{"compound": "FeIr3", "space_group": "I4/mmm", "system": "double counting: fixed, kelvin: 600", "method": "r2SCAN+DMFT at 600 K with a fixed double counting", "magnetic-ion contribution to the states at the poorer edge of the DMFT gap (0 if there is no gap or a wide band sets it) [%]": 0.00}
{"compound": "La₃O₄", "space_group": "R3̄m", "method": "r2SCAN", "density ρ [g/cm³]": 5.68, "energy above the lowest-energy combination of other phases [meV/atom]": 71, "cohesion energy [eV per atom]": 6.74}
{"compound": "rubidium beryllium fluoroborate (0001) surface", "space_group": "R32", "method": "r2SCAN", "γ_surf [J/m2]": 0.40}
{"compound": "Mn₂CN", "space_group": "P6̄m2", "method": "r2SCAN", "formation enthalpy [eV per atom]": 0.02}
{"compound": "GeWO₄", "space_group": "Pnna", "method": "r2SCANh", "atomic volume [Å3/atom]": 13.1}
{"compound": "CaSc₂Ni", "space_group": "Cmcm", "method": "r2SCAN", "density ρ [g/cm³]": 3.30, "energy above the lowest-energy combination of other phases [meV/atom]": 160, "cohesion energy [eV per atom]": 3.79, "N(E_F) [per eV per atom]": 0.81}
{"compound": "Mn5Fe5Si6", "space_group": "Amm2", "system": "(001) surface", "method": "r2SCAN", "γ_surf [J/m2]": 2.02}
{"compound": "Fe₂MnAl", "space_group": "P4/mmm", "method": "r2SCAN", "atomic volume [Å3/atom]": 12.6}
{"compound": "BaPdO2", "space_group": "Cmcm", "method": "r2SCAN", "formation enthalpy [eV per atom]": -1.76}
{"compound": "LaCuSiTe₄", "space_group": "Ama2", "system": "spin polarization neglected", "method": "r2SCAN+rVV10", "calculated min. direct gap [eV]": 0.98}
{"compound": "K2Na3B3", "space_group": "I4/mmm", "system": "no spin", "method": "r2SCAN", "atomic volume [Å3/atom]": 29.8}
{"compound": "GeIr₂O₅", "space_group": "P1̄", "method": "r2SCAN", "magnetic moment [μ_B/atom]": 0.00}
{"compound": "NaSrP", "space_group": "P6̄2m", "method": "r2SCAN", "calculated E_gap [eV]": 1.78}
{"compound": "Ca₂ZrO₃", "space_group": "P6₃/mmc", "method": "r2SCAN+rVV10", "formation enthalpy [eV per atom]": -3.11}
{"compound": "La3YO6", "space_group": "C2/m", "method": "HSE06", "calculated min. direct gap [eV]": 5.42, "calculated E_gap with SO coupling [eV]": 5.25}
{"compound": "NaCo₉Si₄", "space_group": "I4/mcm", "system": "double counting: fixed, bands: pbesol, kelvin: 600", "method": "PBEsol+DMFT at 600 K with a fixed double counting", "magnetic-ion contribution to the states at the poorer edge of the DMFT gap (0 if there is no gap or a wide band sets it) [%]": 0.00}
{"compound": "LaBi3O6", "space_group": "P6/mmm", "method": "r2SCAN+rVV10", "density ρ [g/cm³]": 8.45, "energy above the lowest-energy combination of other phases [meV/atom]": 110, "cohesion energy [eV per atom]": 4.77}
{"compound": "Mo₃Mn (112) surface", "space_group": "P4/mmm", "method": "r2SCAN", "γ_surf [J/m2]": 3.02}
{"compound": "CaTa₂Ni₄", "space_group": "I4/mmm", "method": "r2SCAN", "formation enthalpy [eV per atom]": 0.00}
{"compound": "La₂CuTiO₆", "space_group": "C2/c", "method": "HSE06", "calculated min. direct gap [eV]": 3.25, "density ρ [g/cm³]": 6.33, "energy above the lowest-energy combination of other phases [meV/atom]": 75}
{"compound": "Zr₂AgSi", "space_group": "P1̄", "method": "r2SCAN", "formation enthalpy [eV per atom]": -0.57}
{"compound": "NbCr₂C₂ (0001) surface", "space_group": "P3̄m1", "system": "spin polarization neglected", "method": "PBEsol", "γ_surf [J/m2]": 2.91}
{"compound": "alarsite (aluminium arsenate)", "method": "HSE06", "calculated min. direct gap [eV]": 6.40}
{"compound": "Co₃Ag₃Sb₄", "space_group": "Pm", "method": "r2SCAN+rVV10", "remark": "the magnetic order is undecided", "maximum local moment m_max [μB]": 0.56, "volume magnetization μ_0M [T]": 0.00, "magnitude of the spin polarisation P at the Fermi energy [%]": 0.00}